Simulation summary

When triclinic ordered ZnSi₀.₅Ge₀.₅P₁.₅Sb₀.₅ (P1, No. 1) is calculated with r2SCAN+rVV10, the average electron effective mass is 0.38 m0. We ran LDA on monoclinic Cd₆Te₄SSe (Cm, No. 8) (remark: doubtful: it includes the strain energy of another functional's geometry) and found that its E_f is -0.31 eV/atom.